{"formula": "C10H6Tl2F4N4", "sg": "C2/m", "case": "at 2 GPa", "xc": "rVV10", "remark": "doubtful", "mh* (harmonic average over directions) [mₑ]": 2.292}